DFT results

According to ωB97M-V/SMD//B3LYP-D4, the oxidation of the Si–H bond in the silicon cluster model Si(SiH<sub>3</sub>)<sub>2</sub>(OH)–H by HO<sub>2</sub>⁻ in aqueous solution (3 further explicit waters, etchant at 1 mol/L, multistep oxidation) (remark: this method missed its lab check; the change with temperature is unreliable) has a Δ‡G at 80 °C (greatest increase from the reactants or any preceding local minimum) of 63.3 kJ mol⁻¹ and a log10 of the Eyring rate constant per bond (s⁻¹) at 80 °C and 1 M etchant of 3.5. According to ωB97M-V/SMD//B3LYP-D4, the H<sub>2</sub>O<sub>2</sub>-induced oxidation in water of the Si–Ge linkage in a SiH<sub>2</sub>F–GeH<sub>3</sub> cluster representing SiGe (3 further explicit waters, etchant at 1 mol/L, multistep oxidation) (remark: this method missed its lab check; the change with temperature is unreliable; ωB97M-V's barriers for Ge and SiGe are far above those from measured etch rates) has a Δ‡G at 80 °C (greatest increase from the reactants or any preceding local minimum) of 96.3 kJ mol⁻¹ and a log10 of the Eyring rate constant per bond (s⁻¹) at 80 °C and 1 M etchant of -1.4. At the ωB97M-V/SMD//B3LYP-D4 level, aqueous Si–N bond cleavage in Si(OH)<sub>3</sub>-NH<sub>2</sub> (Si3N4 cluster model) by H2O with the assistance of HF (3 further explicit waters, etchant at 1 mol/L, associative path) (remark: this method missed its lab check; the change with temperature is unreliable; another path, with a much lower barrier, may be taken instead; ωB97M-V's Si-N barriers are far below those from measured etch rates) shows a Δ‡G at 80 °C (greatest increase from the reactants or any preceding local minimum) of 24.9 kJ mol⁻¹ and a log10 of the Eyring rate constant per bond (s⁻¹) at 80 °C and 1 M etchant of 9.2. According to ωB97M-V/SMD//B3LYP-D4, the aqueous cleavage of the Si-C bond of SiF3-CH(SiH3)2 (a cluster model of SiC or SiCO) by OH⁻ (3 further explicit waters, etchant at 1 mol/L, associative path) (remark: this method missed its lab check; the change with temperature is unreliable) has a Δ‡G at 80 °C (greatest increase from the reactants or any preceding local minimum) of 126.2 kJ mol⁻¹ and a log10 of the Eyring rate constant per bond (s⁻¹) at 80 °C and 1 M etchant of -5.8. At the ωB97M-V/SMD//B3LYP-D4 level, Zn-O bond cleavage in Zn(OH)(H<sub>2</sub>O)<sub>2</sub>-OGa(OH)<sub>2</sub>(H<sub>2</sub>O) (a cluster model for In, Ga, Zn or Sn oxides such as IGZO or ITO) by aqueous H<sub>3</sub>PO<sub>4</sub> (3 further explicit waters, etchant at 1 mol/L, a path on which the metal first binds the new group) (remark: this method missed its lab check; the change with temperature is unreliable; the metal has fewer neighbors than in many solids, so may react far more easily than its film; the metal may hold too few waters; ωB97M-V's barriers on metals are below measured ones; forms with a further bridge, which can be much lower, were left out) shows a Δ‡G at 80 °C (greatest increase from the reactants or any preceding local minimum) of 20.4 kJ mol⁻¹, a log10 of the Eyring rate constant per bond (s⁻¹) at 80 °C and 1 M etchant of 9.8, a Δ‡G at 160 °C (greatest increase from the reactants or any preceding local minimum) of 21.5 kJ mol⁻¹ and a log10 of the Eyring rate constant per bond (s⁻¹) at 160 °C and 1 M etchant of 10.4. At the ωB97M-V/SMD//B3LYP-D4 level, Si–N bond cleavage in the silicon oxynitride cluster model Si(NHSiH<sub>3</sub>)(OSiH<sub>3</sub>)(OH)-NHSiH<sub>3</sub> by HF in aqueous solution (3 further explicit waters, etchant at 1 mol/L, associative path) (remark: this method missed its lab check; the change with temperature is unreliable; ωB97M-V's Si-N barriers are far below those from measured etch rates) shows a Δ‡G at 80 °C (greatest increase from the reactants or any preceding local minimum) of 62.2 kJ mol⁻¹ and a log10 of the Eyring rate constant per bond (s⁻¹) at 80 °C and 1 M etchant of 3.7. At the ωB97M-V/SMD//B3LYP-D4 level, the aqueous cleavage of the Si-C bond of Si(CH3)2(OH)-CH3 (a cluster model of a low-k organosilicate) by HF (3 further explicit waters, etchant at 1 mol/L, dissociative path) (remark: this method missed its lab check; the change with temperature is unreliable) shows a Δ‡G at 80 °C (greatest increase from the reactants or any preceding local minimum) of 166.3 kJ mol⁻¹ and a log10 of the Eyring rate constant per bond (s⁻¹) at 80 °C and 1 M etchant of -11.7. At the ωB97M-V/SMD//B3LYP-D4 level, Si–Ge bond cleavage in SiH<sub>2</sub>F-GeH<sub>3</sub> (a cluster model of SiGe) by HF<sub>2</sub>⁻ in aqueous solution (3 further explicit waters, etchant at 1 mol/L, associative path) (remark: this method missed its lab check; the change with temperature is unreliable; ωB97M-V's barriers for Ge and SiGe are far above those from measured etch rates) shows a Δ‡G at 80 °C (greatest increase from the reactants or any preceding local minimum) of 54.0 kJ mol⁻¹ and a log10 of the Eyring rate constant per bond (s⁻¹) at 80 °C and 1 M etchant of 4.9. According to ωB97M-V/SMD//B3LYP-D4, the aqueous cleavage of the Si-O bond of Si(OH)3-OAl(OH)2(H2O) (a cluster model of a silicate of Al) by H3PO4 (3 further explicit waters, etchant at 1 mol/L, associative path) (remark: this method missed its lab check; the change with temperature is unreliable; the metal has fewer neighbors than in many solids, so may react far more easily than its film; the metal may hold too few waters; forms with a further bridge, which can be much lower, were left out) has a Δ‡G at 80 °C (greatest increase from the reactants or any preceding local minimum) of 61.4 kJ mol⁻¹, a log10 of the Eyring rate constant per bond (s⁻¹) at 80 °C and 1 M etchant of 3.8, a Δ‡G at 160 °C (greatest increase from the reactants or any preceding local minimum) of 81.1 kJ mol⁻¹ and a log10 of the Eyring rate constant per bond (s⁻¹) at 160 °C and 1 M etchant of 3.2. According to ωB97M-V/SMD//B3LYP-D4, the aqueous cleavage of the Si-H bond of Si(SiH3)3-H (a cluster model of silicon) by water (helped by NH3) (3 further explicit waters, etchant at 1 mol/L, associative path) (remark: this method missed its lab check; the change with temperature is unreliable) has a Δ‡G at 80 °C (greatest increase from the reactants or any preceding local minimum) of 119.6 kJ mol⁻¹ and a log10 of the Eyring rate constant per bond (s⁻¹) at 80 °C and 1 M etchant of -4.8. According to ωB97M-V/SMD//B3LYP-D4, the breaking of the silicon-silicon bond in SiH<sub>2</sub>(SiH<sub>3</sub>)-SiH<sub>3</sub> (a molecular model of silicon) by the F⁻ ion in water (1 further explicit water, etchant at 1 mol/L, associative path) (remark: this method missed its lab check; the change with temperature is unreliable; rough, as its top isn't a saddle; with so few waters the separated reactants lie too high, so the etchant seems too reactive) has a Δ‡G at 80 °C (greatest increase from the reactants or any preceding local minimum) of 63.5 kJ mol⁻¹ and a log10 of the Eyring rate constant per bond (s⁻¹) at 80 °C and 1 M etchant of 3.5. According to ωB97M-V/SMD//B3LYP-D4, the aqueous cleavage of the Si-N bond of Si(OH)3-N(SiH3)2 (a cluster model of silicon nitride) by H3PO4 with H3O⁺ (3 further explicit waters, etchant at 1 mol/L, its parts already together, associative path) (remark: this method missed its lab check; the change with temperature is unreliable; ωB97M-V's Si-N barriers are far below those from measured etch rates) has a Δ‡G at 80 °C (greatest increase from the reactants or any preceding local minimum) of 61.2 kJ mol⁻¹, a log10 of the Eyring rate constant per bond (s⁻¹) at 80 °C and 1 M preassociated etchant of 3.8, a Δ‡G at 160 °C (greatest increase from the reactants or any preceding local minimum) of 77.7 kJ mol⁻¹ and a log10 of the Eyring rate constant per bond (s⁻¹) at 160 °C and 1 M preassociated etchant of 3.6. According to ωB97M-V/SMD//B3LYP-D4, the aqueous oxidation of the Ge-Si bond of GeH2(SiH3)-SiH3 (a cluster model of SiGe) by H2O2 with HF (3 further explicit waters, etchant at 1 mol/L, its parts already together, one-step oxidation) (remark: this method missed its lab check; the change with temperature is unreliable; ωB97M-V's barriers for Ge and SiGe are far above those from measured etch rates) has a Δ‡G at 80 °C (greatest increase from the reactants or any preceding local minimum) of 128.0 kJ mol⁻¹ and a log10 of the Eyring rate constant per bond (s⁻¹) at 80 °C and 1 M preassociated etchant of -6.1. At the ωB97M-V/SMD//B3LYP-D4 level, the rupture of the Si–N bond of SiF<sub>3</sub>-NHSiH<sub>3</sub> (a molecular model of silicon nitride) by the OH⁻ anion together with the N(CH<sub>3</sub>)<sub>4</sub>⁺ cation in water (3 further explicit waters, etchant at 1 mol/L, its parts already together, associative path) (remark: this method missed its lab check; the change with temperature is unreliable; ωB97M-V's Si-N barriers are far below those from measured etch rates) shows a Δ‡G at 80 °C (greatest increase from the reactants or any preceding local minimum) of 64.2 kJ mol⁻¹ and a log10 of the Eyring rate constant per bond (s⁻¹) at 80 °C and 1 M preassociated etchant of 3.4. According to ωB97M-V/SMD//B3LYP-D4, the aqueous cleavage of the Ga-N bond of [Ga(OH)3-NH2]⁻ (a cluster model of GaN in an alkali) by HF with H3O⁺ (3 further explicit waters, etchant at 1 mol/L, its parts already together, a path on which the metal first binds the new group) (remark: this method missed its lab check; the change with temperature is unreliable; the metal has fewer neighbors than in many solids, so may react far more easily than its film; the metal may hold too few waters; ωB97M-V's barriers on metals are below measured ones) has a Δ‡G at 80 °C (greatest increase from the reactants or any preceding local minimum) of 34.9 kJ mol⁻¹ and a log10 of the Eyring rate constant per bond (s⁻¹) at 80 °C and 1 M preassociated etchant of 7.7. According to ωB97M-V/SMD//B3LYP-D4, the aqueous cleavage of the Ge-O bond of Ge(OH)3-OH by HF with H3O⁺ (3 further explicit waters, etchant at 1 mol/L, its parts already together, associative path) (remark: this method missed its lab check; the change with temperature is unreliable) has a Δ‡G at 80 °C (greatest increase from the reactants or any preceding local minimum) of 48.1 kJ mol⁻¹ and a log10 of the Eyring rate constant per bond (s⁻¹) at 80 °C and 1 M preassociated etchant of 5.7. At the ωB97M-V/SMD//B3LYP-D4 level, Si–C bond cleavage by aqueous NH<sub>2</sub>O⁻ in the low-k organosilicate cluster model Si(OH)<sub>3</sub>-CH<sub>3</sub> (3 further explicit waters, etchant at 1 mol/L, associative path) (remark: this method missed its lab check; the change with temperature is unreliable; B3LYP-D4 and ωB97M-V disagree, so the saddle may be misplaced) shows a Δ‡G at 80 °C (greatest increase from the reactants or any preceding local minimum) of 135.4 kJ mol⁻¹ and a log10 of the Eyring rate constant per bond (s⁻¹) at 80 °C and 1 M etchant of -7.2. At the ωB97M-V/SMD//B3LYP-D4 level, the aqueous cleavage of the Si-O bond of Si-OH at a corner of the cube Si8O12, whose other corners bear H (a cluster model of SiO2) by HF with H3O⁺ (3 further explicit waters, etchant at 1 mol/L, its parts already together, associative path) (remark: this method missed its lab check; the change with temperature is unreliable) shows a Δ‡G at 80 °C (greatest increase from the reactants or any preceding local minimum) of 83.1 kJ mol⁻¹ and a log10 of the Eyring rate constant per bond (s⁻¹) at 80 °C and 1 M preassociated etchant of 0.6. At the ωB97M-V/SMD//B3LYP-D4 level, the aqueous cleavage of the Si-O bond of Si(OH)3-OGa(OH)2(H2O) (a cluster model of a silicate of Ga) by HF (3 further explicit waters, etchant at 1 mol/L, associative path) (remark: this method missed its lab check; the change with temperature is unreliable; the metal has fewer neighbors than in many solids, so may react far more easily than its film; the metal may hold too few waters; forms with a further bridge, which can be much lower, were left out) shows a Δ‡G at 80 °C (greatest increase from the reactants or any preceding local minimum) of 55.0 kJ mol⁻¹ and a log10 of the Eyring rate constant per bond (s⁻¹) at 80 °C and 1 M etchant of 4.7. At the ωB97M-V/SMD//B3LYP-D4 level, the aqueous cleavage of the Si-Si bond of SiH(SiH3)(OH)-SiH3 (a cluster model of silicon) by water (helped by H3PO4) (3 further explicit waters, etchant at 1 mol/L, associative path) (remark: this method missed its lab check; the change with temperature is unreliable) shows a Δ‡G at 80 °C (greatest increase from the reactants or any preceding local minimum) of 117.0 kJ mol⁻¹, a log10 of the Eyring rate constant per bond (s⁻¹) at 80 °C and 1 M etchant of -4.4, a Δ‡G at 160 °C (greatest increase from the reactants or any preceding local minimum) of 133.7 kJ mol⁻¹ and a log10 of the Eyring rate constant per bond (s⁻¹) at 160 °C and 1 M etchant of -3.2. According to ωB97M-V/SMD//B3LYP-D4, Si–O bond cleavage in Si(OH)<sub>2</sub>F-OSiH<sub>3</sub> (a cluster model of SiO<sub>2</sub>) by NH<sub>2</sub>O⁻ in aqueous solution (3 further explicit waters, etchant at 1 mol/L, associative path) (remark: this method missed its lab check; the change with temperature is unreliable) has a Δ‡G at 80 °C (greatest increase from the reactants or any preceding local minimum) of 64.0 kJ mol⁻¹ and a log10 of the Eyring rate constant per bond (s⁻¹) at 80 °C and 1 M etchant of 3.4. According to ωB97M-V/SMD//B3LYP-D4, the aqueous cleavage of the Si-N bond of Si(OSi(OH)3)(OH)2-NHSiH3 (a cluster model of nitride with silica on it) by F⁻ (3 further explicit waters, etchant at 1 mol/L, associative path) (remark: this method missed its lab check; the change with temperature is unreliable; ωB97M-V's Si-N barriers are far below those from measured etch rates) has a Δ‡G at 80 °C (greatest increase from the reactants or any preceding local minimum) of 70.0 kJ mol⁻¹ and a log10 of the Eyring rate constant per bond (s⁻¹) at 80 °C and 1 M etchant of 2.5. According to ωB97M-V/SMD//B3LYP-D4, Si–O bond cleavage in SiF<sub>3</sub>-OSiH<sub>3</sub> (a cluster model of SiO<sub>2</sub>) by HCl in aqueous solution (3 further explicit waters, etchant at 1 mol/L, its parts already together, associative path) (remark: this method missed its lab check; the change with temperature is unreliable) has a Δ‡G at 80 °C (greatest increase from the reactants or any preceding local minimum) of 84.9 kJ mol⁻¹ and a log10 of the Eyring rate constant per bond (s⁻¹) at 80 °C and 1 M preassociated etchant of 0.3. At the ωB97M-V/SMD//B3LYP-D4 level, the aqueous cleavage of the Si-C bond of Si(OSiH3)2(OH)-CH3 (a cluster model of a low-k organosilicate) by acid hydrolysis with H3O⁺ (3 further explicit waters, etchant at 1 mol/L, dissociative path) (remark: this method missed its lab check; the change with temperature is unreliable; probably too high, as the hydronium must stay beside the bond) shows a Δ‡G at 80 °C (greatest increase from the reactants or any preceding local minimum) of 204.7 kJ mol⁻¹, a log10 of the Eyring rate constant per bond (s⁻¹) at 80 °C and 1 M etchant of -17.4, a Δ‡G at 160 °C (greatest increase from the reactants or any preceding local minimum) of 220.5 kJ mol⁻¹ and a log10 of the Eyring rate constant per bond (s⁻¹) at 160 °C and 1 M etchant of -13.6. At the ωB97M-V/SMD//B3LYP-D4 level, the aqueous cleavage of the Sn-O bond of Sn(OH)3-OSi(OH)3 (a cluster model of a silicate of Sn) by H2O2 (keeping its O-O bond) (3 further explicit waters, etchant at 1 mol/L, a path on which the metal first binds the new group) (remark: this method missed its lab check; the change with temperature is unreliable; the metal has fewer neighbors than in many solids, so may react far more easily than its film; the metal may hold too few waters; ωB97M-V's barriers on metals are below measured ones; forms with a further bridge, which can be much lower, were left out) shows a Δ‡G at 80 °C (greatest increase from the reactants or any preceding local minimum) of 53.8 kJ mol⁻¹ and a log10 of the Eyring rate constant per bond (s⁻¹) at 80 °C and 1 M etchant of 4.9. According to ωB97M-V/SMD//B3LYP-D4, the H<sub>3</sub>O⁺-assisted cleavage of the Si-O bond in the HSQ model cluster SiH<sub>2</sub>(OSiH<sub>3</sub>)-OSiH<sub>3</sub> by aqueous HF (3 further explicit waters, etchant at 1 mol/L, its parts already together, associative path) (remark: this method missed its lab check; the change with temperature is unreliable) has a Δ‡G at 80 °C (greatest increase from the reactants or any preceding local minimum) of 76.7 kJ mol⁻¹ and a log10 of the Eyring rate constant per bond (s⁻¹) at 80 °C and 1 M preassociated etchant of 1.5. At the ωB97M-V/SMD//B3LYP-D4 level, Si–O bond cleavage in Si(OH)<sub>3</sub>-OSi(OH)<sub>3</sub> (SiO<sub>2</sub> cluster model) by acetic acid in aqueous solution (3 further explicit waters, etchant at 1 mol/L, associative path) (remark: this method missed its lab check; the change with temperature is unreliable) shows a Δ‡G at 80 °C (greatest increase from the reactants or any preceding local minimum) of 84.7 kJ mol⁻¹ and a log10 of the Eyring rate constant per bond (s⁻¹) at 80 °C and 1 M etchant of 0.3. According to ωB97M-V/SMD//B3LYP-D4, the breaking of the silicon-silicon bond in Si(SiH<sub>3</sub>)F<sub>2</sub>-SiH<sub>3</sub> (a molecular model of silicon) by HF under aqueous conditions (no further explicit waters, etchant at 1 mol/L, direct path with no adduct) (remark: this method missed its lab check; the change with temperature is unreliable) has a Δ‡G at 80 °C (greatest increase from the reactants or any preceding local minimum) of 170.3 kJ mol⁻¹ and a log10 of the Eyring rate constant per bond (s⁻¹) at 80 °C and 1 M etchant of -12.3. At the ωB97M-V/SMD//B3LYP-D4 level, Ge–O bond cleavage in GeCl<sub>3</sub>-OGeH<sub>3</sub> (a cluster model of GeO<sub>2</sub>) by HCl in aqueous solution (3 further explicit waters, etchant at 1 mol/L, its parts already together, associative path) (remark: this method missed its lab check; the change with temperature is unreliable) shows a Δ‡G at 80 °C (greatest increase from the reactants or any preceding local minimum) of 61.5 kJ mol⁻¹ and a log10 of the Eyring rate constant per bond (s⁻¹) at 80 °C and 1 M preassociated etchant of 3.8. According to ωB97M-V/SMD//B3LYP-D4, HF-assisted water attack on B(OH)<sub>2</sub>–OSi(OH)<sub>3</sub> with B–O bond rupture in the aqueous phase (molecular model of borosilicate glass) (3 further explicit waters, etchant at 1 mol/L, associative path) (remark: this method missed its lab check; the change with temperature is unreliable) has a Δ‡G at 80 °C (greatest increase from the reactants or any preceding local minimum) of 67.3 kJ mol⁻¹ and a log10 of the Eyring rate constant per bond (s⁻¹) at 80 °C and 1 M etchant of 2.9. At the ωB97M-V/SMD//B3LYP-D4 level, V–O bond cleavage in VO(OH)<sub>2</sub>-OVO(OH)<sub>2</sub> (a cluster model of V<sub>2</sub>O<sub>5</sub>) by HCl in aqueous solution (3 further explicit waters, etchant at 1 mol/L, its parts already together, a path on which the metal first binds the new group) (remark: this method missed its lab check; the change with temperature is unreliable; the metal has fewer neighbors than in many solids, so may react far more easily than its film; the metal may hold too few waters; ωB97M-V's barriers on metals are below measured ones; forms with a further bridge, which can be much lower, were left out) shows a Δ‡G at 80 °C (greatest increase from the reactants or any preceding local minimum) of 63.9 kJ mol⁻¹ and a log10 of the Eyring rate constant per bond (s⁻¹) at 80 °C and 1 M preassociated etchant of 3.4. According to ωB97M-V/SMD//B3LYP-D4, Zr–O bond cleavage in Zr(OH)<sub>2</sub>F-OZr(OH)<sub>3</sub> (a cluster model of ZrO<sub>2</sub>) by HF together with H<sub>3</sub>O⁺ in aqueous solution (3 further explicit waters, etchant at 1 mol/L, its parts already together, a path on which the metal first binds the new group) (remark: this method missed its lab check; the change with temperature is unreliable; the metal has fewer neighbors than in many solids, so may react far more easily than its film; the metal may hold too few waters; ωB97M-V's barriers on metals are below measured ones; forms with a further bridge, which can be much lower, were left out) has a Δ‡G at 80 °C (greatest increase from the reactants or any preceding local minimum) of 60.4 kJ mol⁻¹ and a log10 of the Eyring rate constant per bond (s⁻¹) at 80 °C and 1 M preassociated etchant of 3.9.